{"formula": "baddeleyite-type HfO2", "case": "In_Hf, M_tot = 1 μ_B at q = 0, M_tot = 0 μ_B at q = -1", "xc": "DD-r²SCAN + one-dimensional multiphonon theory with HSE06 coupling", "remark": "the same atoms are lower as another defect; the host also self-traps holes; from an extrapolated curve; near or past the s-wave limit, so it only shows fast capture; such values missed their lab check badly, and real capture can be far faster", "direct NMP hole capture cross section, 300 K, charge state -1 [cm²]": 1.6e-12}
{"formula": "cleavage of hydrogen from surface-bound SiH2CH3, with SiHCH3 and H both staying adsorbed, on CoSi2(111) terminated by silicon", "xc": "rev-vdW-DF2", "remark": "this method missed its lab check", "forward barrier E_a,fwd, referenced to the adsorbed reactant [eV]": 0.13}
{"formula": "isolated system of one neutral phosphorus atom and one neutral silver atom", "case": "lowest electronic state found, relative to the separated-atom limit", "xc": "scalar-relativistic MP2", "remark": "not checked against measurements", "energy relative to the separated atoms at R = 0.25 Å [eV]": 7623.0, "energy relative to the separated atoms at R = 0.3 Å [eV]": 5058.0, "energy relative to the separated atoms at R = 0.35 Å [eV]": 3519.6, "energy relative to the separated atoms at R = 0.4 Å [eV]": 2468.8, "energy relative to the separated atoms at R = 0.45 Å [eV]": 1767.2, "energy relative to the separated atoms at R = 0.5 Å [eV]": 1298.4}
{"formula": "adsorbed Si2H6 on Sc–Si-terminated ScSi(010) (lattice constants ordered c < a < b)", "xc": "RPBE//rev-vdW-DF2", "remark": "the same calculation in rev-vdW-DF2 missed its lab check on binding energies", "harmonic ΔG_ads at 200 °C, 10 Pa [eV]": 0.28, "harmonic ΔG_ads at 300 °C, 10 Pa [eV]": 0.55, "harmonic ΔG_ads at 400 °C, 10 Pa [eV]": 0.82}
{"formula": "low-density non-crystalline InGaZnO4 (mass density 5.24 g/cm³)", "case": "O atom (neighbours Ga at 1.84 Å (which has 3 O), Ga at 1.88 Å (4 O), Zn at 2.06 Å (4 O); 2.85 Å from the defect) at an O vacancy (charge +1; the missing O was bonded to 1 Ga and 2 Zn; nearest metals Ga at 1.8 Å, Zn at 2.0 Å, Zn at 2.2 Å, Zn at 3.0 Å and Ga at 3.6 Å)", "xc": "HSE06 on r²SCAN geometries", "remark": "a learned potential made the glass; this form is never the stable one in HSE06", "s-like net spin within the atom's PAW radius [electrons]": 0.007, "α minus β p-electron population in the atom's PAW sphere [electrons]": 0.030}
{"formula": "gas-phase dissociation CuCp(NH3)⁻ → CuCp⁻ + NH3", "xc": "ωB97M-V//ωB97X-D3(BJ)", "remark": "not checked against measurements; a structure keeps a stray imaginary mode; more diffuse functions might bind the anion more", "0 K dissociation energy [eV]": 0.70}
{"formula": "zinc-blende SiGe", "sg": "F-43m", "case": "B on Ge's site next to a vacancy of Si, an ordered alloy, charge -1, spin 1, about C3v symmetry, nucleus: Si with 4 Ge at 2.40 to 2.42 Å, 2.42 Å from the atom with the most spin, mean of 3 alike", "xc": "PBEsol on HSE06 geometries", "remark": "the ground state is unsure; the isotropic part lacks core polarization", "Si-29 contact hyperfine constant [MHz]": -4.81, "anisotropic ²⁹Si hyperfine constant b (A∥ = a + 2b) [MHz]": -0.94}
{"formula": "gas-phase dissociative electron attachment e⁻ + GaEt3 → GaEt2 + C2H5⁻", "xc": "PBE0-D3(BJ)//ωB97X-D3(BJ)", "remark": "not checked against measurements", "thermodynamic threshold (T = 0 K) [eV]": 3.24}
{"formula": "non-crystalline In-Zn oxide of metal composition In:Zn = 2:1", "case": "O atom (neighbours Zn at 1.88 Å (which has 4 O), In at 2.07 Å (5 O), In at 2.13 Å (5 O); 2.49 Å from the defect) at interstitial H (charge -1; as H on metal; nearest metals Zn at 1.6 Å, In at 2.1 Å, In at 3.1 Å, In at 3.6 Å and Zn at 3.6 Å)", "xc": "DFT-r2SCAN", "remark": "such values missed their lab check; a learned potential made the glass; usually not the lowest form at this charge", "C_Q(¹⁷O) [MHz]": 5.31, "η_Q": 0.40}
{"formula": "reaction Rh(Me-amd)(CO)* → Rh(Me-amd)* + CO* on Al/Rh-terminated RhAl(110)", "case": "Me-amd: N,N'-dimethylacetamidinate", "xc": "r²SCAN+rVV10//rev-vdW-DF2", "remark": "the same calculation in rev-vdW-DF2 missed its lab check", "forward barrier E_a,fwd, referenced to the adsorbed reactant [eV]": 0.82}
{"formula": "hydrogen interstitial near the heterointerface of an amorphous HfO2 film on amorphous InGaZn4O7", "case": "within amorphous HfO2, 5.8 Å off interface 2, attached to 1 O in charge state q = +1, to 2 Hf in charge state q = -1, electron chemical potential at the VBM of a-InGaZn4O7, H2 molecules as reference", "xc": "HISS", "remark": "one site in one model; not checked against measurements", "formation energy of the defect with charge q = 0 [eV]": 2.48, "formation energy of the defect with charge q = -1 [eV]": 5.14}
{"formula": "gas-phase reaction Zr(NiPr2)(OMe)3 → Zr(NHiPr)(OMe)3 + propene", "xc": "ωB97M-V//PBE0-D3(BJ)", "remark": "not checked against measurements", "one-step enthalpic barrier at 298 K [kJ mol⁻¹]": 271.6, "ΔG‡ (298 K, 1 bar), one step [kJ mol⁻¹]": 277, "ΔG‡ (500 K, 1 bar), one step [kJ mol⁻¹]": 279, "ΔG‡ (700 K, 1 bar), one step [kJ mol⁻¹]": 281}